DFT results

## am-InGaZnO4, O atom (bonded to 2 In, 1 Ga and 1 Zn; 3.51 Å from the defect) at interstitial H (charge -1; as H on metal; nearest metals In at 1.7 Å, Ga at 2.4 Å, In at 2.6 Å, In at 3.1 Å and In at 3.2 Å)
DFT-r2SCAN results
remark: such values missed their lab check; a learned potential made the glass; usually not the lowest form at this charge
¹⁷O quadrupole coupling constant (C_Q): -2.15 MHz
asymmetry parameter of the nuclear quadrupole interaction: 0.67